Simulation summary

Crystal & Functional & Remark & Cross-layer diffusion barrier starting at the landing site [eV] \\
\hline
one zinc atom on an unsupported 1T-TiS$_{2}$ monolayer with two sulfur vacancies, one on each side, at the closest possible distance & RPBE on r2SCAN+rVV10 geometries & not checked against measurements; the empty opening is metastable & 1.02 \\